DFT results

With DFT-PBEsol, we obtain for the band of the umbrella of CH3 bonded to C (one mode per cell) at the reacting site before the step O-Hf(NEtMe)(OH)2* + H2O → O-Hf(OH)3* + HNEtMe (earlier: Hf(NEtMe)4 binds at O-H and loses NEtMe as HNEtMe, then H2O replaces the grafted group's NEtMe with OH, releasing HNEtMe (twice)) on α-cristobalite SiO2(101) with 4.9 single silanols per nm² (1.6 nm² cell) (remark: not checked against measurements) an IR band intensity per simulation cell (electric field along the surface normal) of 4.0 km/mol.